Simulation summary

| Crystal | Space group | Functional | Site-resolved spin magnetic moment of Os [μB] |
|---|---|---|---|
| Os2 Sc1 | P6$_3$/mmc | rVV10 | 0.00 |
| C14 LaOs$_2$ | - | rVV10 | 0.00 |